DFT results

When a Br atom (bonded to H, and to Si of the surface) of intact adsorbed HBr on clean β-Si$_{3}$N$_{4}$(10$\bar{1}$0) surface (coverage 0.76 × 10¹⁴ cm⁻²) is calculated with HSE06 ΔSCF on r2SCAN+rVV10 geometries (remark: not checked against measurements; at best metastable, as a reacted form is lower; less sure, as electrons probably drifted into a level that the hole pulls down), the Br 3d5/2 core-level shift (CLS) from the line of Br bound to H in gas-phase HBr is 0.71 eV.
We ran PBEsol ΔSCF on r2SCAN+rVV10 geometries on a Br atom (in Br4Ti; bonded to Ti, and to 3 Mo of the surface; one of 2 alike) of reacted TiBr4 (split into Br2Ti (on Mo) and 2 × Br (on Mo)) on bare Mo(110) slab (coverage 0.89 × 10¹⁴ cm⁻²) (remark: not checked against measurements; other products may be lower) and found that its ΔBE(Br 3d5/2) vs. Br bonded to Ti in TiBr$_{4}$(g) (adsorbate-free surface work function Φ added) is -1.40 eV.
We ran PBEsol ΔSCF on r2SCAN+rVV10 geometries on a Br atom (in Br3Sn; bonded to Sn) of the adsorbed product of the step O-H* + SnBr4 → O-SnBr3* + HBr on hydroxylated wz-ZnO(0001) (5.6 μ-OH nm⁻²) (coverage 0.92 × 10¹⁴ cm⁻²) (remark: not checked against measurements; the slab has an unscreened polarization field; the product may have lower forms; less sure, as electrons probably drifted into a level that the hole pulls down) and found that its Br 3d5/2 core-level shift (CLS) from the line of Br bound to Sn in gas-phase SnBr$_{4}$ is -3.52 eV.
We ran RPBE ΔSCF on r2SCAN+rVV10 geometries on a Br atom (bonded to Ti, and to 2 Rh of the surface; one of 2 alike) of intact adsorbed TiBr4 on bare Rh(111) slab (coverage 1.01 × 10¹⁴ cm⁻²) (remark: not checked against measurements; partly dissociated, with a bond stretched by over 18%) and found that its ΔBE(Br 3d5/2) vs. Br bonded to Ti in TiBr$_{4}$(g) (adsorbate-free surface work function Φ added) is -1.86 eV.
We ran RPBE ΔSCF on r2SCAN+rVV10 geometries on a Br atom (in Br3Ti; bonded to Ti, and to Ni of the surface; one of 2 alike) of reacted TiBr4 (split into Br3Ti (on Ni and Si) and Br (on Si)) on clean NiSi(010) surface (indexed in Pnma with b as the shortest axis) (coverage 0.89 × 10¹⁴ cm⁻²) (remark: not checked against measurements; the thin slab distorts; the surface is metastable, as it has a lower form; other products may be lower) and found that its ΔBE(Br 3d5/2) vs. Br bonded to Ti in TiBr$_{4}$(g) (adsorbate-free surface work function Φ added) is -2.39 eV.